Simulation summary

Compound  Symmetry  System  Theory  Remark  Result
Li8Se3O  Pm-3m  -  MACE-MPA-0 (machine-learned potential)  doubtful: the cell is unstable against strain in DFT  C11 71.54 GPa; C12 10.32 GPa; C44 -31.00 GPa
Sr2TiSnO6  P4/mmm  under 4 GPa  DFT (PBEsol)  -  mean atomic volume 12.4 A^3/atom